{"formula": "the first transition state in the aqueous cleavage of the Si-H bond of SiH3-H by HF2⁻ with NH4⁺", "case": "3 further explicit waters, etchant at 1 mol/L, its parts already together, associative path; at this point: Si-F forms and 2 H transfers", "xc": "ωB97M-V/SMD//B3LYP-D4", "Si-H Wiberg bond order (bond to the leaving group)": 0.94, "intrinsic atomic orbital charge on the central Si [e]": 0.65, "intrinsic atomic orbital charge on the leaving H [e]": -0.17, "Si-F Wiberg bond order (forming bond)": 0.18}
{"formula": "wurtzite gallium(III) nitride", "sg": "#186", "case": "complex of Ca at the Ga position and Cd at the Ga position, in its lowest form at each charge", "xc": "HSE06", "remark": "the spin is unsure; not checked against measurements", "transition level above valence band (0/-1) [eV]": 0.43, "pressure coefficient of the transition level's height above the valence band (0/-1) [meV/GPa]": -2, "pressure coefficient of the transition level's depth below the conduction band (0/-1) [meV/GPa]": 40}
{"formula": "gallium zinc oxide (amorphous, 1 Ga per 5 Zn)", "case": "metal atom (of those within 4 Å) whose 1s level changes most at interstitial H (charge +1)", "xc": "HSE06 on r2SCAN geometries", "remark": "such values missed their lab check; a learned potential made the glass; some sites include a lasting rearrangement of the glass", "size of the quadrupole coupling C_Q of ⁷¹Ga (highest of 6 sites where that is Ga) [MHz]": 24.1, "scatter (1σ) of the size of the quadrupole coupling C_Q of ⁷¹Ga (over 6 sites where that is Ga) [MHz]": 3.1}
{"formula": "single bromine atom in place of Ti in the top plane of the Si/Ti-terminated C54 TiSi2 (131) surface", "case": "axes a < b < c, Br relaxes off the site", "xc": "BEEF-vdW on rescaled rev-vdW-DF2 geometries", "remark": "the same calculation in rev-vdW-DF2 missed its lab check on pure metals; metastable, as the impurity lies lower away from the site; reference state: a host atom moved far off its site; reference state: metastable, as a structure with a displaced host atom lies lower", "segregation energy (from the like site 4.6 Å deep, negative if this site is favored) [eV]": -5.36}